Computed values

According to HSE06 on r2SCAN geometries, an O atom (bonded to 2 In and 1 Ga; to 3 In and 1 Ga without the defect; 3.84 Å from the defect) at an O vacancy (charge +2; the missing O was bonded to 1 In and 3 Zn; nearest metals Zn at 1.9 Å, Zn at 2.1 Å, In at 2.6 Å, Zn at 2.9 Å and Ga at 3.3 Å) in amorphous InGaZnO4 quenched at 270 K/ps (remark: such values missed their lab check; a learned potential made the glass; includes a lasting rearrangement of the glass) has a C_Q(¹⁷O) of 5.39 MHz.